First-principles data

With scalar-relativistic r²SCAN, we obtain for an isolated pair of neutral Ne and Sr atoms (lowest electronic state found, relative to the separate atoms) (remark: not checked against measurements) an interatomic potential energy U(r) at r = 1.8 Å of 3.082 eV, an interatomic potential energy U(r) at r = 2 Å of 1.393 eV, an interatomic potential energy U(r) at r = 2.2 Å of 0.674 eV, an interatomic potential energy U(r) at r = 2.4 Å of 0.371 eV, an interatomic potential energy U(r) at r = 2.6 Å of 0.235 eV and an interatomic potential energy U(r) at r = 2.8 Å of 0.164 eV.

With scalar-relativistic MP2, we obtain for a single gas-phase pair of neutral Se and Nb atoms (ΔE = E$_{pair}$ − ΣE_atom, lowest electronic state identified) (remark: not checked against measurements) an interatomic potential energy U(r) at r = 0.4 Å of 4098.5 eV, an interatomic potential energy U(r) at r = 0.45 Å of 2964.9 eV, an interatomic potential energy U(r) at r = 0.5 Å of 2176.4 eV, an interatomic potential energy U(r) at r = 0.6 Å of 1149.9 eV, an interatomic potential energy U(r) at r = 0.7 Å of 658.5 eV and an interatomic potential energy U(r) at r = 0.8 Å of 404.3 eV.

Calculations on a pair of neutral Tl atoms in vacuum (ΔE = E$_{pair}$ − ΣE_atom, lowest electronic state identified) with scalar-relativistic ωB97M-V (remark: not checked against measurements; lacks spin-orbit coupling, which matters here) yield an interatomic potential energy U(r) at r = 2 Å of 5.354 eV, an interatomic potential energy U(r) at r = 2.2 Å of 1.684 eV, an interatomic potential energy U(r) at r = 2.4 Å of 0.099 eV and an interatomic potential energy U(r) at r = 2.6 Å of -0.523 eV.

Calculations on a single gas-phase pair of neutral Mg and Tl atoms (ΔE = E$_{pair}$ − ΣE_atom, lowest electronic state identified) with scalar-relativistic CCSD(T) (remark: not checked against measurements; lacks spin-orbit coupling, which matters here) yield an interatomic potential energy U(r) at r = 2.6 Å of -0.036 eV and an interatomic potential energy U(r) at r = 2.8 Å of -0.190 eV.

Calculations on a single gas-phase pair of neutral Ba and Ir atoms (ΔE = E$_{pair}$ − ΣE_atom, lowest electronic state identified) with scalar-relativistic LDA (remark: not checked against measurements; lacks spin-orbit coupling, which matters here) yield an interatomic potential energy U(r) at r = 2 Å of -4.272 eV and an interatomic potential energy U(r) at r = 2.2 Å of -5.290 eV.

With scalar-relativistic CCSD(T), we obtain for a single gas-phase pair of neutral Si and Re atoms (ΔE = E$_{pair}$ − ΣE_atom, lowest electronic state identified) (remark: not checked against measurements; lacks spin-orbit coupling, which matters here; less sure, as one determinant describes the pair poorly) an interatomic potential energy U(r) at r = 1.2 Å of 48.13 eV and an interatomic potential energy U(r) at r = 1.4 Å of 18.88 eV.

Calculations on an isolated pair of neutral Mn and Rh atoms (lowest electronic state found, relative to the separate atoms) with scalar-relativistic ωB97M-V (remark: not checked against measurements) yield an interatomic potential energy U(r) at r = 2 Å of -0.876 eV.

With scalar-relativistic LDA, we obtain for a single gas-phase pair of neutral Mg and Ar atoms (ΔE = E$_{pair}$ − ΣE_atom, lowest electronic state identified) (remark: not checked against measurements) an interatomic potential energy U(r) at r = 0.4 Å of 1047.8 eV, an interatomic potential energy U(r) at r = 0.45 Å of 778.9 eV, an interatomic potential energy U(r) at r = 0.5 Å of 575.0 eV, an interatomic potential energy U(r) at r = 0.6 Å of 329.1 eV, an interatomic potential energy U(r) at r = 0.7 Å of 202.5 eV and an interatomic potential energy U(r) at r = 0.8 Å of 133.2 eV.

Calculations on a single gas-phase pair of neutral Br and Pt atoms (ΔE = E$_{pair}$ − ΣE_atom, lowest electronic state identified) with scalar-relativistic Hartree-Fock (remark: not checked against measurements; lacks spin-orbit coupling, which matters here) yield an interatomic potential energy U(r) at r = 1.1 Å of 139.9 eV, an interatomic potential energy U(r) at r = 1.2 Å of 87.77 eV, an interatomic potential energy U(r) at r = 1.3 Å of 55.27 eV, an interatomic potential energy U(r) at r = 1.4 Å of 34.64 eV, an interatomic potential energy U(r) at r = 1.5 Å of 21.37 eV and an interatomic potential energy U(r) at r = 1.6 Å of 12.78 eV.

Calculations on an isolated pair of neutral As and Sn atoms (lowest electronic state found, relative to the separate atoms) with scalar-relativistic PBE0 (remark: not checked against measurements) yield an interatomic potential energy U(r) at r = 1.3 Å of 47.31 eV, an interatomic potential energy U(r) at r = 1.4 Å of 30.34 eV, an interatomic potential energy U(r) at r = 1.5 Å of 19.04 eV, an interatomic potential energy U(r) at r = 1.6 Å of 11.40 eV, an interatomic potential energy U(r) at r = 1.8 Å of 2.783 eV and an interatomic potential energy U(r) at r = 2 Å of -0.898 eV.

Calculations on a pair of neutral Y atoms in vacuum (ΔE = E$_{pair}$ − ΣE_atom, lowest electronic state identified) with scalar-relativistic ωB97M-V (remark: not checked against measurements) yield an interatomic potential energy U(r) at r = 0.7 Å of 757.0 eV, an interatomic potential energy U(r) at r = 0.8 Å of 480.6 eV, an interatomic potential energy U(r) at r = 0.9 Å of 312.7 eV, an interatomic potential energy U(r) at r = 1 Å of 205.9 eV, an interatomic potential energy U(r) at r = 1.1 Å of 137.3 eV and an interatomic potential energy U(r) at r = 1.2 Å of 91.66 eV.

With scalar-relativistic MP2, we obtain for a single gas-phase pair of neutral Tc and Cd atoms (ΔE = E$_{pair}$ − ΣE_atom, lowest electronic state identified) (remark: not checked against measurements) an interatomic potential energy U(r) at r = 0.4 Å of 5644.1 eV, an interatomic potential energy U(r) at r = 0.45 Å of 4025.2 eV, an interatomic potential energy U(r) at r = 0.5 Å of 2974.1 eV, an interatomic potential energy U(r) at r = 0.6 Å of 1705.2 eV, an interatomic potential energy U(r) at r = 0.7 Å of 992.6 eV and an interatomic potential energy U(r) at r = 0.8 Å of 578.1 eV.

With scalar-relativistic MP2, we obtain for a single gas-phase pair of neutral Mn and Sr atoms (ΔE = E$_{pair}$ − ΣE_atom, lowest electronic state identified) (remark: not checked against measurements; less sure, as one determinant describes the pair poorly) an interatomic potential energy U(r) at r = 2 Å of 4.899 eV, an interatomic potential energy U(r) at r = 2.2 Å of 3.693 eV, an interatomic potential energy U(r) at r = 2.4 Å of 2.634 eV and an interatomic potential energy U(r) at r = 2.6 Å of 1.738 eV.

Calculations on a single gas-phase pair of neutral Cr and I atoms (ΔE = E$_{pair}$ − ΣE_atom, lowest electronic state identified) with scalar-relativistic MP2 (remark: not checked against measurements) yield an interatomic potential energy U(r) at r = 1 Å of 173.9 eV, an interatomic potential energy U(r) at r = 1.1 Å of 113.1 eV, an interatomic potential energy U(r) at r = 1.2 Å of 75.18 eV, an interatomic potential energy U(r) at r = 1.3 Å of 49.44 eV, an interatomic potential energy U(r) at r = 1.4 Å of 32.63 eV and an interatomic potential energy U(r) at r = 1.5 Å of 21.20 eV.

With scalar-relativistic PBE0, we obtain for an isolated pair of neutral Hg and Pb atoms (lowest electronic state found, relative to the separate atoms) (remark: not checked against measurements) an interatomic potential energy U(r) at r = 1 Å of 415.4 eV and an interatomic potential energy U(r) at r = 1.1 Å of 268.4 eV.

With scalar-relativistic ωB97M-V, we obtain for a single gas-phase pair of neutral Mg and Hf atoms (ΔE = E$_{pair}$ − ΣE_atom, lowest electronic state identified) (remark: not checked against measurements; lacks spin-orbit coupling, which matters here) an interatomic potential energy U(r) at r = 1.5 Å of 16.48 eV, an interatomic potential energy U(r) at r = 1.6 Å of 11.97 eV, an interatomic potential energy U(r) at r = 1.8 Å of 6.759 eV, an interatomic potential energy U(r) at r = 2 Å of 3.764 eV, an interatomic potential energy U(r) at r = 2.2 Å of 1.848 eV and an interatomic potential energy U(r) at r = 2.4 Å of 0.773 eV.

Calculations on a single gas-phase pair of neutral K and Mo atoms (ΔE = E$_{pair}$ − ΣE_atom, lowest electronic state identified) with scalar-relativistic ωB97M-V (remark: not checked against measurements) yield an interatomic potential energy U(r) at r = 0.6 Å of 831.0 eV, an interatomic potential energy U(r) at r = 0.7 Å of 508.0 eV, an interatomic potential energy U(r) at r = 0.8 Å of 314.5 eV, an interatomic potential energy U(r) at r = 0.9 Å of 194.4 eV, an interatomic potential energy U(r) at r = 1 Å of 124.8 eV and an interatomic potential energy U(r) at r = 1.1 Å of 82.47 eV.

With scalar-relativistic CCSD(T), we obtain for a single gas-phase pair of neutral Ar and Ca atoms (ΔE = E$_{pair}$ − ΣE_atom, lowest electronic state identified) (remark: not checked against measurements) an interatomic potential energy U(r) at r = 0.5 Å of 836.8 eV, an interatomic potential energy U(r) at r = 0.6 Å of 513.0 eV, an interatomic potential energy U(r) at r = 0.7 Å of 335.0 eV, an interatomic potential energy U(r) at r = 0.8 Å of 216.5 eV, an interatomic potential energy U(r) at r = 0.9 Å of 140.2 eV and an interatomic potential energy U(r) at r = 1 Å of 94.61 eV.

Calculations on a single gas-phase pair of neutral Li and Zn atoms (ΔE = E$_{pair}$ − ΣE_atom, lowest electronic state identified) with scalar-relativistic PBE0 (remark: not checked against measurements) yield an interatomic potential energy U(r) at r = 1.3 Å of 7.111 eV, an interatomic potential energy U(r) at r = 1.4 Å of 5.258 eV, an interatomic potential energy U(r) at r = 1.5 Å of 3.900 eV, an interatomic potential energy U(r) at r = 1.6 Å of 2.898 eV, an interatomic potential energy U(r) at r = 1.8 Å of 1.627 eV and an interatomic potential energy U(r) at r = 2 Å of 0.766 eV.

Calculations on a single gas-phase pair of neutral V and Ta atoms (ΔE = E$_{pair}$ − ΣE_atom, lowest electronic state identified) with scalar-relativistic r²SCAN (remark: not checked against measurements; r2SCAN's free V atom has a configuration that isn't the lowest in CCSD(T); lacks spin-orbit coupling, which matters here) yield an interatomic potential energy U(r) at r = 1.6 Å of 0.923 eV, an interatomic potential energy U(r) at r = 1.8 Å of -2.171 eV and an interatomic potential energy U(r) at r = 2 Å of -2.652 eV.

Calculations on a single gas-phase pair of neutral Ne and Os atoms (ΔE = E$_{pair}$ − ΣE_atom, lowest electronic state identified) with scalar-relativistic Hartree-Fock (remark: not checked against measurements) yield an interatomic potential energy U(r) at r = 0.6 Å of 606.5 eV, an interatomic potential energy U(r) at r = 0.7 Å of 344.0 eV and an interatomic potential energy U(r) at r = 0.8 Å of 206.7 eV.

Calculations on a single gas-phase pair of neutral Re and Au atoms (ΔE = E$_{pair}$ − ΣE_atom, lowest electronic state identified) with scalar-relativistic CCSD(T) (remark: not checked against measurements; lacks spin-orbit coupling, which matters here; less sure, as one determinant describes the pair poorly) yield an interatomic potential energy U(r) at r = 1.8 Å of 8.171 eV.

With scalar-relativistic Hartree-Fock, we obtain for a single gas-phase pair of neutral Ag and Sn atoms (ΔE = E$_{pair}$ − ΣE_atom, lowest electronic state identified) (remark: not checked against measurements) an interatomic potential energy U(r) at r = 0.35 Å of 8953.1 eV, an interatomic potential energy U(r) at r = 0.4 Å of 6190.0 eV, an interatomic potential energy U(r) at r = 0.45 Å of 4484.2 eV, an interatomic potential energy U(r) at r = 0.5 Å of 3345.4 eV, an interatomic potential energy U(r) at r = 0.6 Å of 1911.6 eV and an interatomic potential energy U(r) at r = 0.7 Å of 1100.5 eV.

With scalar-relativistic Hartree-Fock, we obtain for an isolated pair of neutral Ar and Br atoms (lowest electronic state found, relative to the separate atoms) (remark: not checked against measurements) an interatomic potential energy U(r) at r = 0.5 Å of 1219.8 eV, an interatomic potential energy U(r) at r = 0.6 Å of 686.0 eV, an interatomic potential energy U(r) at r = 0.7 Å of 424.6 eV, an interatomic potential energy U(r) at r = 0.8 Å of 280.4 eV, an interatomic potential energy U(r) at r = 0.9 Å of 189.8 eV and an interatomic potential energy U(r) at r = 1 Å of 128.6 eV.